DFT results

[r2SCAN meta-GGA] tetragonal CaBi2S4 (space group I422, No. 97), lattice parameters set to CaIn2S4 values: calculated E_g = 0.00 eV
[HSE12s] orthorhombic Cr2Se2ClI (space group Pmm2, No. 25), under biaxial strain of +3% in the (001) plane, other dimensions fixed: calculated E_g = 1.06 eV
[OFR2] rhombohedral caesium hexafluoroosmate(V) (space group R-3m, No. 166), uniaxially strained by +1% along [1-100]: calculated E_g = 1.45 eV
[r2SCAN meta-GGA] Ge4Si7C (space group P3m1), +1.5% biaxial strain in the (0001) plane: calculated E_g = 0.00 eV
[DFT (PBEsol)] orthorhombic Cd3SnF2 (space group Cmcm, No. 63), pressurized to 1 GPa: calculated E_g = 0.00 eV
[HSEsol] orthorhombic AgSnTlS3 (space group Cmcm, No. 63), (001) biaxial strain, ε = +1.6%: calculated E_g = 0.91 eV
[DFT-LDA] rhombohedral LuAlH6 (space group R-3m, No. 166), pressurized to 6 GPa: calculated E_g = 1.78 eV
[HSE06 hybrid DFT] tetragonal Co2Pt2Ni3Al7 (space group P4/mmm, No. 123), (001) biaxial strain, ε = -1%: calculated E_g = 0.00 eV
[SCAN] Mg2CdZnO4 (space group Cmmm): calculated E_g = 1.50 eV
[HSE06 hybrid DFT] BiNbO4 (space group Cmcm): calculated E_g = 3.62 eV [expt.: BiNbO4 (phase not stated): band gap = 2.6 eV]
[HSE06 hybrid DFT] rhombohedral Mg2MnBr6 (space group R-3, No. 148): calculated E_g = 4.93 eV
[DFT (PBEsol)] orthorhombic NbCu2 (space group Cmcm, No. 63), lattice parameters set to VCu2 values: calculated E_g = 0.00 eV
[DD-r²SCANH] triclinic C7H10N2O2 (space group P-1, No. 2): calculated E_g = 8.19 eV
[HSE06 hybrid DFT] hexagonal CaZnGe (space group P6_3/mmc, No. 194): calculated E_g = 0.00 eV
[HISS] cubic ErZrCo2 (space group Fm-3m, No. 225), (110) biaxial strain, ε = +1.5%: calculated E_g = 0.00 eV
[HSE06 hybrid DFT] cubic Ca3GeO5 (space group P-43m, No. 215), (001) biaxial strain, ε = -1%: calculated E_g = 4.07 eV
[BEEF-vdW] monoclinic La6PAs5 (space group C2/m, No. 12), shear strain of +4.5% between the [001] and [010] directions: calculated E_g = 0.00 eV
[N12-SX] CdHg3Mg4S2Se6 (space group Cm), -2% uniaxial strain along [010]: calculated E_g = 1.14 eV
[GFN1-xTB (tight binding)] trigonal B2PAs (space group P3m1, No. 156): calculated E_g = 2.24 eV
[DSH+SOC] triclinic C8H20Cu2I2N4S4 (space group P-1, No. 2), (010) biaxial strain, ε = +0.75%: calculated E_g = 4.90 eV
[r2SCAN meta-GGA] Nb7Sn (space group I4/mmm), +2.4% biaxial strain in the (110) plane: calculated E_g = 0.00 eV
[HSE06 hybrid DFT] HgCr2O4 (space group I41/amd), -2% biaxial strain in the (100) plane: calculated E_g = 2.74 eV
[HSE06 hybrid DFT] tetragonal LaGa3 (space group I4/mmm, No. 139): calculated E_g = 0.00 eV
[r²SCAN+SOC] orthorhombic Y4Pt3Ga (space group Pmm2, No. 25), (001) biaxial strain, ε = +2%: calculated E_g = 0.00 eV